DFT results

FeTi2 (I4/mmm, tetragonal) was studied in DFT-LDA, where its density of states within about 0.2 eV of the Fermi energy equals 1.201 states/eV per atom and its mean Fermi velocity ⟨vF⟩ equals 2.402 10⁵ m/s. rocksalt magnesium selenide (Fm-3m, cubic) was studied in HSEsol, where its calculated largest eigenvalue gap in the neighborhood of the Fermi level equals 2.606 eV and its calculated E_LUMO − E_HOMO equals 2.606 eV. In experiments on MgSe (zincblende, F-43m), the band gap is 4.0 eV.